First-principles data

rev-vdW-DF2 run on lead(II) selenide in Cmcm, orthorhombic, sheet, 2L finished: avg. NN distance r_NN = 2.835 Å, thickness excluding van der Waals radii = 8.842 Å, mean interlayer distance = 6.000 Å
LDA run on (110) disodium sulfide surface in Fm-3m, cubic, slab thickness = 11.3 Å finished: avg. NN distance r_NN = 2.719 Å, z_max − z_min of the slab's atomic positions = 8.925 Å, shortest interatomic distance = 2.692 Å
PBEsol run on (100) Ni2Ir3 surface in C2/m, monoclinic, slab thickness = 3.8 Å finished: avg. NN distance r_NN = 2.507 Å, z_max − z_min of the slab's atomic positions = 2.713 Å, shortest interatomic distance = 2.503 Å
PBEsol run on (10-11) iron sesquioxide surface in R-3c, rhombohedral, slab thickness = 5.8 Å finished: avg. NN distance r_NN = 1.811 Å, z_max − z_min of the slab's atomic positions = 5.406 Å, shortest interatomic distance = 1.763 Å
LDA run on (110) lanthanum aluminum germanide surface in I41md, tetragonal, slab thickness = 4.5 Å finished: avg. NN distance r_NN = 2.648 Å, z_max − z_min of the slab's atomic positions = 3.130 Å, shortest interatomic distance = 2.445 Å
PBEsol run on PtCoSi2, (010) film, thickness ≈ 12 Å, indices referred to the ordered cell, Pd substituted for the outermost Pt finished: avg. NN distance r_NN = 2.286 Å, thickness excluding van der Waals radii = 10.60 Å, nearest-neighbour distance from a substitution site to the rest of the slab = 2.351 Å
PBEsol run on (0001) A-type gadolinium(III) oxide surface, slab thickness = 17.5 Å finished: avg. NN distance r_NN = 2.299 Å, z_max − z_min of the slab's atomic positions = 15.84 Å, shortest interatomic distance = 2.229 Å
PBEsol run on (11-20) AlIn4P4As surface in R3m, rhombohedral, slab thickness = 4.1 Å finished: avg. NN distance r_NN = 2.444 Å, z_max − z_min of the slab's atomic positions = 2.911 Å, shortest interatomic distance = 2.299 Å
PBEsol run on (010) AlGaInSb3 surface in Cm, monoclinic, slab thickness = 6.6 Å finished: avg. NN distance r_NN = 2.681 Å, z_max − z_min of the slab's atomic positions = 4.892 Å, shortest interatomic distance = 2.635 Å
PBE run on (001) SnHfO4 surface in P21/c, monoclinic, slab thickness = 8.1 Å finished: avg. NN distance r_NN = 2.017 Å, z_max − z_min of the slab's atomic positions = 6.925 Å, shortest interatomic distance = 1.948 Å
PBEsol run on (11-20) tantalum monophosphide surface in P-6m2, hexagonal, slab thickness = 8.2 Å finished: avg. NN distance r_NN = 2.476 Å, z_max − z_min of the slab's atomic positions = 6.682 Å, shortest interatomic distance = 2.448 Å
PBEsol run on elemental silver, (111) film, t ≈ 12 Å, outermost Ag atoms replaced with Cu finished: avg. NN distance r_NN = 2.680 Å, thickness excluding van der Waals radii = 8.772 Å, nearest-neighbour distance from a substitution site to the rest of the slab = 2.634 Å
PBE run on (100) Al2Ru surface in I4/mmm, tetragonal, slab thickness = 4.7 Å finished: avg. NN distance r_NN = 2.586 Å, z_max − z_min of the slab's atomic positions = 3.088 Å, shortest interatomic distance = 2.510 Å
PBE run on (010) Ga2GeSiO7 surface in Cm, monoclinic, slab thickness = 12.2 Å finished: avg. NN distance r_NN = 1.742 Å, z_max − z_min of the slab's atomic positions = 11.24 Å, shortest interatomic distance = 1.608 Å
PBEsol run on (010) ZnCd3Se4 surface in Cm, monoclinic, slab thickness = 6.3 Å finished: avg. NN distance r_NN = 2.505 Å, z_max − z_min of the slab's atomic positions = 4.704 Å, shortest interatomic distance = 2.373 Å
PBE run on (10-10) NiAs-type PtSb surface, slab thickness = 3.7 Å finished: avg. NN distance r_NN = 2.720 Å, z_max − z_min of the slab's atomic positions = 2.014 Å, shortest interatomic distance = 2.720 Å
PBEsol run on (11-20) K5Cl3Br2 surface in R-3m, rhombohedral, slab thickness = 9.0 Å finished: avg. NN distance r_NN = 3.060 Å, z_max − z_min of the slab's atomic positions = 6.970 Å, shortest interatomic distance = 3.021 Å
PBEsol run on (0001) C40 niobium disilicide surface in P6422, hexagonal, slab thickness = 6.6 Å finished: avg. NN distance r_NN = 2.579 Å, z_max − z_min of the slab's atomic positions = 4.453 Å, shortest interatomic distance = 2.552 Å
PBEsol run on W2Nb2S4TeSe3, sheet finished: avg. NN distance r_NN = 2.467 Å, thickness excluding van der Waals radii = 3.514 Å, cell length a = 6.624 Å, b-axis lattice constant = 11.50 Å, mean Se–neighbor distance (3 nearest neighbors) = 2.561 Å, mean Te–neighbor distance (3 nearest neighbors) = 2.751 Å
PBEsol run on (010) Al3GaPSb3 surface in Cm, monoclinic, slab thickness = 4.2 Å finished: avg. NN distance r_NN = 2.466 Å, z_max − z_min of the slab's atomic positions = 2.951 Å, shortest interatomic distance = 2.299 Å
PBEsol run on (100) NbTaN2 surface in Imm2, orthorhombic, slab thickness = 5.9 Å finished: avg. NN distance r_NN = 2.097 Å, z_max − z_min of the slab's atomic positions = 4.237 Å, shortest interatomic distance = 2.033 Å
PBEsol run on (100) Zr3Hf2N5 surface in C2/m, monoclinic, slab thickness = 4.6 Å finished: avg. NN distance r_NN = 2.062 Å, z_max − z_min of the slab's atomic positions = 3.390 Å, shortest interatomic distance = 2.018 Å
PBEsol run on (010) lead(II) sulfite surface in P21/m, monoclinic, slab thickness = 8.0 Å finished: avg. NN distance r_NN = 1.734 Å, z_max − z_min of the slab's atomic positions = 7.587 Å, shortest interatomic distance = 1.516 Å
LDA run on CeTe, (110) film, about 8 Å thick, with Y for the outermost Ce finished: avg. NN distance r_NN = 3.175 Å, thickness excluding van der Waals radii = 5.379 Å, nearest-neighbour distance from a substitution site to the rest of the slab = 3.091 Å